Simulation summary

| crystal | symmetry | system | method | remark | result |
|---|---|---|---|---|---|
| In2ZnGeN4 | I-42m | (100)-oriented surface, 7.1 Å thick film | HSE | - | calculated E_gap 0.24 eV |
| Fe2Cs2I5Br | Cm | - | GGA-PBEsol | - | net magnetic moment μ 0.80 Bohr magnetons per atom |
| TiAl4GeO10 | Amm2 | F_O defect (next to 2 Al and 1 Ti), 1/30 substitution | HSE | - | unit-cell parameter a 9.562 angstrom; b-axis lattice constant 3.589 angstrom; unit cell dimension c 9.339 angstrom; average bond length at the dopant site (3 nearest neighbors) 1.990 angstrom; lattice volume change on a per-atom basis 0.569 % |
| AlTi3 | Pm-3n | Cd_Al defect, 1/8 substitution | PET-OMAD-S (machine-learned potential) | - | substitutional energy 0.84 eV |
| Pt3Hf2Mg2 | R-3m | Ta_Hf defect, 1/8 substitution | MS-B86bl | - | DOS within ~0.4 eV of E_F 0.479 states/eV per atom |
| Al2CuRu3 | P-3m1 | (10-10)-oriented surface, 14.5 Å thick film | HSE | - | DOS within ~0.2 eV of E_F 0.605 states/eV per atom |
| Mn4WV3 | Pmmm | - | GGA-PBEsol | - | DOS within ~0.4 eV of E_F 0.777 states/eV per atom |
| LaRh2Zn5 | Immm | (010) surface, 11.2 Å film | GGA-PBEsol | - | E_vac − E_F 4.04 eV |
| La2SeF2Cl2 | R-3m | sheet, 2-layer slab | r2SCAN+D3(BJ) | - | cleavage energy E_cl 0.23 J/m^2 |
| Ga4Pt2RhBa | R-3m | V_Pt^0 defect, 32-atom cell, chemical potentials of the pure elements | r2SCAN+SOC | doubtful: it includes the strain energy of another functional's geometry | E_form 1.96 eV |
| La2TaN3O | Immm | neutral N vacancy (next to 2 Ta), 35-atom cell | AM05 | doubtful | total spin moment per cell 0.006 μB; largest local magnetic moment (spin contribution) 0.001 μB |
| CdCo3N | Pm-3m | O_N defect, x_O = 12.5% | GGA-PBEsol | - | unit-cell parameter a 3.789 angstrom; average bond length at the dopant site (6 nearest neighbors) 1.935 angstrom; lattice volume change on a per-atom basis 0.445 % |
| H-type La2Si2O7 | - | V_La^0 defect (site 1 of 4), supercell of 44 atoms | DD-r2SCANH | - | calculated largest energy gap near the Fermi level 4.140 eV; calculated gap between the highest occupied and lowest unoccupied levels 1.702 eV; total spin moment per cell 3 μB; largest local magnetic moment (spin contribution) 0.718 μB |
| Sr2PtH6 | Cmce | - | r²SCAN | - | calculated lowest direct bandgap 1.547 eV |
| PtTiO4 | I41md | (110)-oriented surface, 13.8 Å thick film | r2SCAN+D3(BJ) | - | calculated lowest direct bandgap 0.752 eV |
| BaCo2Si2 | I4/mmm | (101) surface, 11.1 Å film | HSE | - | calculated E_gap 0.00 eV |